Simulation summary

DFT (LDA) predicts that cubic PbTiF$_{6}$ (Fm$\bar{3}$m) has a lowest zone-center optical phonon frequency (negative if imaginary) of -32.83 cm^-1.

LC-ωPBE gives Cd3MgS3Te (R3m) (remark: without LO-TO splitting) a highest optical phonon frequency at Γ of 325 cm^-1.

MACE-MPA-0 (machine-learned potential) predicts that tetragonal Ta$_{10}$VMo (I4/mmm) has a G$_{Hill}$ of 41.52 GPa, a Young's modulus E in the Hill approximation of 116.8 GPa, an ω$_{max}$(Γ) of the simulation cell of 183.4 cm^-1, an enthalpy of mixing ΔH$_{mix}$ from the P4/mmm end members Ta$_{5}$V and Ta$_{5}$Mo of 2.654 meV/atom, a Poisson's ratio ν$_{H}$ in the Hill approximation of 0.406 and a polycrystalline longitudinal sound velocity of 4.139 km s⁻¹.

hybrid DFT (HSE06) gives Cd4Zn4S7Se (P3m1) a calculated electronic band gap of 1.75 eV.

DFT (PBEsol) predicts that Li2PtO3 (C2/m) (+0.75% uniaxial strain along [100]) has a mean atomic volume of 9.3 Å3/atom.

GW (G0W0@r²SCAN) predicts that LaCuSeTe (R-3m) has a calculated lowest direct band-gap energy E$_{dir}$ of 1.077 eV.

HISS+SOC predicts that trigonal RbHgAlF$_{6}$ (P312) (on the lattice of RbHgGaF6) has a calculated lowest direct band-gap energy E$_{dir}$ of 6.074 eV.

hybrid DFT (HSE06) predicts that tetragonal ScCuTe$_{2}$ (P$\bar{4}$2$_{1}$m) has a mean atomic volume of 25.2 Å3/atom.

PET-OMAD-S (machine-learned potential) gives cubic SrMgZnAl (F$\bar{4}$3m) (at 1.5 GPa) a lowest zone-center optical phonon frequency (negative if imaginary) of 105.1 cm^-1.

DFT (PBEsol) predicts that tetragonal Ca$_{2}$GeTe$_{2}$F$_{2}$ (P$\bar{4}$m2) has a calculated electronic band gap of 0.84 eV.

rSCAN predicts that trigonal NiRu$_{2}$Al$_{3}$ (P$\bar{3}$m1) (remark: doubtful: it includes the strain energy of another functional's geometry) has a formation energy per atom of -0.76 eV per atom.

r²SCAN+rVV10 predicts that tetragonal Sr$_{2}$Fe$_{2}$OS$_{2}$H$_{2}$ (I4/mmm) has a formation energy per atom of -1.24 eV per atom.

DFT (r2SCAN) predicts that CsZnP (P63/mmc) has a mean atomic volume of 28.3 Å3/atom.

DFT (LDA) predicts that orthorhombic Al$_{3}$P$_{2}$As (Imm2) (remark: doubtful) has a CBM effective mass of 0.31 m_0.

DFT (r2SCAN) gives rock-salt strontium selenide an ω$_{max}$(Γ) of the simulation cell of 148.4 cm^-1.

DFT (PBEsol) gives tetragonal InGaB$_{2}$N$_{4}$ (I$\bar{4}$2m) (at 3 GPa) a lowest zone-center optical phonon frequency (negative if imaginary) of 207.4 cm^-1, a lattice thermal conductivity at room temperature, averaged over x, y and z of 43.22 W/m·K, a κ$_{L}$ (⊥ c, 300 K) of 43.04 W/m·K, a κ$_{L}$ along the c axis at room temperature of 43.58 W/m·K and a directionally averaged lattice thermal conductivity at room temperature without isotope scattering of 44.12 W/m·K.

DFT (PBEsol) predicts that SiGe9 (I-4m2) (+0.8% uniaxial strain along [110]) (remark: without LO-TO splitting) has a highest optical phonon frequency at Γ of 386 cm^-1.

MS-PBEl gives tetragonal Ti$_{2}$HfSb (P4/mmm) a calculated electronic band gap of 0.00 eV.

DFT (r2SCAN) gives trigonal BeZn$_{2}$SeTe$_{2}$ (P3m1) a formation energy per atom of -0.62 eV per atom.

DFT (r2SCAN) gives monoclinic Rh$_{2}$Co$_{3}$Ni (C2/m) a mean atomic volume of 12.0 Å3/atom.

hybrid DFT (HSE06) gives tetragonal MoIrPt (I4mm) a calculated electronic band gap of 0.00 eV.

SCAN gives trigonal AlBNP (P3m1) a mean atomic volume of 11.4 Å3/atom.

DFT (PBEsol) predicts that tetragonal HfGaAl$_{2}$ (I4/mmm) has a bulk elastic modulus of 114 GPa.

DFT (PBEsol) gives Cs2MgH4 (I4/mmm) a lowest zone-center optical phonon frequency (negative if imaginary) of 62.88 cm^-1.